interstitial C at the coincidence interface of Al3Sc(111) with two sheets of graphene, one solute atom per 0.87 nm², matched at 3:16 surface cells, rotated by 30°, graphene strained by 1.8% and 1.8%
functional: rev-vdW-DF2
remark: not checked against measurements; an idealized interface, with no sites tried inside the graphene
lowest segregation energy relative to an interstitial site in bulk Al<sub>3</sub>Sc (negative = favored): -0.61 eV

a-InGaZnO (In:Ga:Zn = 4:1:1), defect-free
functional: r2SCAN ΔSCF
remark: such values missed their lab check; a learned potential made the glass
change in the mean binding-energy difference O 1s less In 3d (relative to crystalline In2O3, highest of 4 quenched samples): 0.13 eV
1σ dispersion over 4 quenched configurations of the change in the site-averaged BE difference, O 1s minus In 3d: 0.09 eV
change in the mean binding-energy difference O 1s less Zn 2p (relative to crystalline ZnO, mean over 4 quenched samples): -0.56 eV
change in the mean binding-energy difference O 1s less Zn 2p (relative to crystalline ZnO, lowest of 4 quenched samples): -0.69 eV
change in the mean binding-energy difference O 1s less Zn 2p (relative to crystalline ZnO, highest of 4 quenched samples): -0.48 eV
1σ dispersion over 4 quenched configurations of the change in the site-averaged BE difference, O 1s minus Zn 2p: 0.1 eV

amorphous HfO<sub>2</sub> with 6.7×10¹⁴ OH/cm², reaction [C2H3O2]* + Hf(OtBu)4 → OtBu* + [C2H3O2]Hf(OtBu)3* (Hf(OtBu)4 = tetrakis(tert-butoxo)hafnium) at a full inhibitor layer of acetic acid (bound by AcOH + OH* → C2H3O2* + H2O; 6.7 per nm²), 1.19 nm² cell
functional: HSE06-D3(BJ)//r2SCAN+rVV10
remark: not checked against measurements; from a constrained structure, not a true saddle; one patch of a glass that a learned potential made; other bonds change too
transition-state energy relative to the separated reactants: 1.04 eV

one platinum atom replacing a host atom in the outermost atomic plane of the stepped (211) face of iridium
functional: rev-vdW-DF2
remark: this method missed its lab check on pure metals
formation energy of substitutional Pt on the Ir site (referenced to the elemental solids): -0.60 eV
impurity segregation energy, E(this site) − E(same site type 4.6 Å deep): -0.85 eV

N<sub>2</sub>O on Si(100)-(2×1) with each dimer atom capped by a single H, coverage 0.85 per nm², reacted: split into N2 (unbound) and O (on Si), 1 N-O bond opened
functional: rev-vdW-DF2//r2SCAN+rVV10
remark: not checked against measurements; other products may be lower
energy of reactive adsorption from the gas phase, negative for exothermic adsorption: -4.24 eV

gas-phase dissociation GeCl2(NEt2)⁺ → GeCl(NEt2) + Cl⁺
functional: ωB97M-V//ωB97X-D3(BJ)
remark: not checked against measurements; the ion is at best metastable
0 K dissociation energy: 7.72 eV

AuAl2 (Fm-3m), interstitial H, another low site, H next to 1 Au and 2 Al, 1.56 Å from the nearest ideal Al site
functional: DFT (r2SCAN)
H Bader charge: -0.63 e
volume of the H atom's Bader basin: 6.7 Å3

C (Fd-3m), V on C's site, neutral, 1 unpaired electron, 1e20 defects/cm³
functional: r2SCAN + T-matrix and Boltzmann transport
remark: this method missed its lab check; leaves out scattering by the defect's spin or reorientation; rough, as its electronic state depends on the k-points
mean phonon-defect scattering rate at 4 THz (mass perturbation only): 0.55 ns⁻¹
mean phonon-defect scattering rate at 6 THz (mass perturbation only): 3.9 ns⁻¹
mean phonon-defect scattering rate at 8 THz (mass perturbation only): 22 ns⁻¹
mean phonon-defect scattering rate at 12 THz (mass perturbation only): 350 ns⁻¹
mean phonon-defect scattering rate at 16 THz (mass perturbation only): 99 ns⁻¹
mean phonon-defect scattering rate at 24 THz (mass perturbation only): 73 ns⁻¹